DFT results

With r2SCAN, we obtain for Cd4Cu7As (space group Pnnm, No. 58) a colour parameter L* of 85, a CIELAB a* of 0.00, a yellowness (b*) of 2 and a chroma C* of 2.
With r²SCAN+rVV10, we obtain for C6H4N3Cl (space group P-1, No. 2) a C–H nearest-neighbor distance of 1.08 Å, a C–N nearest-neighbor distance of 1.32 Å and a C–Cl nearest-neighbor distance of 1.69 Å.